First-principles data

decomposition of adsorbed BOC(CF3)(CHC(CF3)(O)) to adsorbed hexafluoroacetylacetonate and an adsorbed boron atom on Ir(211), hfac: hexafluoroacetylacetonate; optB88-vdW//rev-vdW-DF2 (remark: not checked against measurements); reaction energy (each species adsorbed separately) 0.47 eV
reactant-complex minimum on the gas-phase potential energy surface for SiCl3(CH2CH2CH3) + Si(OH)2(OSiH3)2 → Si(OH)(OSiH3)2(OSiCl2(CH2CH2CH3)) + HCl, singlet; second reactant: a molecular model of a geminal silanol; surface modeled: silica; ωB97X-D3(BJ); H-Cl distance (bond that the reaction forms) 2.64 Å; H-Cl Mayer bond order (bond that the reaction forms) 0.03
Mg on W's site in amorphous W2C, mean over sites; RPBE on r2SCAN geometries (remark: not checked against measurements; a learned potential made the glass; only 1 site gave a value; sites were chosen for an easy hop of the host's atom); barrier to hop into a neighbouring W vacancy 0.43 eV; activation energy of the vacancy hop relative to W's own (barrier difference less binding) -0.04 eV
β-silicon nitride, antimony at the nitrogen position, 3-fold Si-coordinated N site, mean distance 1.74 Å, total magnetic moment 0 μB for q = -2 and 1 μB for q = -3; HSE06 (remark: it has rearranged away from the named sites; one charge is never the lowest (negative U); such values missed their lab check); emission width at 0 K (hole capture at charge -3) 0.47 eV
Mo in place of one Si atom 4.1 Å below the Si-terminated NbSi2(10-12) surface; RPBE on rescaled rev-vdW-DF2 geometries (remark: the same calculation in rev-vdW-DF2 missed its lab check on pure metals); substitution energy (Mo taken from solid Mo, Si returned to solid Si) 2.15 eV
diamond cubic Si (Fd-3m), B on Si's site, charge -1; r2SCAN + T-matrix (remark: not checked against measurements); resonant phonon-scattering frequency 7.1 THz
wurtzite GaN (P63mc), Sb on Ga's site, charge +1, spin 1/2, about C3v symmetry, nucleus: Ga with 4 N at 1.93 to 1.96 Å, 1.96 Å from the atom with the most spin, mean of 3 alike; r2SCAN on HSE06 geometries; quadrupole coupling eQVzz/h of ⁶⁹Ga 11.0 MHz; net spin on the atom (in its Voronoi cell) 0.002 electrons
gas-phase dissociative ionization e⁻ + Rh(dmae) → Rh⁺ + dmae + 2 e⁻, dmae: 2-dimethylaminoethoxo; PBE0-D3(BJ)//ωB97X-D3(BJ) (remark: not checked against measurements; a ground state's spin is unsure; an atom's spin-orbit lowering may be too small); thermochemical threshold energy at 0 K 10.51 eV